Computed values

| compound | symmetry | method | total magnetic moment per atom [μB/atom] |
|---|---|---|---|
| NiFeHf3Mo17S39 | P1 | r2SCAN | 0.00 |